zirconium disulphide (P4$_{2}$/nmc, No. 137) by GFN1-xTB (tight binding) => structural energy difference relative to the Fm-3m form -31.02 meV per atom
monoclinic potassium hexabromostannate(IV) by DFT-PBE => structural energy difference relative to the Fm-3m form -18.34 meV per atom
Ba$_{2}$ZrTiO$_{6}$ (Fm-3m, No. 225), started as R3m by rigid-ion Morse (force field) => structural energy difference relative to the Fm-3m form 0.00 meV per atom